HSE06 ΔSCF on r2SCAN+rVV10 geometries predicts that a surface Al atom (bonded to 3 O and H; 0.3 Å above the adsorbate-free surface's top heavy atom) beside intact adsorbed SiHMe3 on bare α-Al2O3(0001) (coverage 0.73 per nm²) (remark: its lab check passed, but had no case like this; its calibration, in a metal, may not carry over; at best metastable, as a reacted form is lower) has an Al 2p3/2 BE (vs. E_vac of the adsorbate-free surface, one-point calibration to experiment) of 78.51 eV.

RPBE ΔSCF on r2SCAN+rVV10 geometries gives a surface Al atom (bonded to 6 Ni and 3 Al, and to F of the adsorbate; 0.2 Å above the adsorbate-free surface's top heavy atom; one of 4 alike) beside intact adsorbed WF6 on clean (110)-oriented NiAl surface (coverage 1.08 per nm²) (remark: its lab check passed, but had no case like this; partly dissociated, with a bond stretched by over 18%; may be in another magnetic state; its calibration, in a metal, may not carry over; at best metastable, as a reacted form is lower) a binding energy of the Al 2p3/2 photoemission line (zero at the Fermi level, calibrated using one measured line) of 72.94 eV.

RPBE ΔSCF on r2SCAN+rVV10 geometries predicts that a surface Al atom (bonded to 8 Ru and 6 Al; 2.1 Å below the surface's top heavy atom; one of 8 alike) of bare RuAl(110) (remark: its lab check passed, but had no case like this; its calibration, in a metal, may not carry over) has a binding energy of the Al 2p3/2 photoemission line (zero at the Fermi level, calibrated using one measured line) of 71.78 eV.